According to GGA-PBEsol, orthorhombic Mn$_3$Zn$_2$Al [Cmmm, #65] has a formation energy per atom of -0.02 eV per atom. At the WC level, orthorhombic CaLaRhCu [Amm2, #38] (remark: doubtful: it includes the strain energy of another functional's geometry) shows a formation energy per atom of -0.38 eV per atom.